DFT results

compound	space group	method	D(E) averaged from about 0.2 eV below to about 0.2 eV above EF [states/eV per atom]
D019 Ti3Sn	P63/mmc	rSCAN	0.956